According to LDA, ScInAl2N4 (space group C2/m) (remark: doubtful: it includes the strain energy of another functional's geometry) has a formation energy of -1.25 eV/atom.